Calculated properties

Compound & Symmetry & Method & Result \\
\hline
La3PSe2 & C2/m & r2SCAN+rVV10 & (ρλ)_max (worst transport axis) 23.3 ×10⁻¹⁶ Ω m² \\
Ba4LuSbO8 & Cmmm & DFT (r2SCAN) & CBM effective mass 0.57 m_e \\